Within MS2, C$_3$Hf$_8$N$_3$ (No. 12) (C2/m order with 67% unlike pairs) is found to have a computed VBM–CBM gap of 0.00 eV.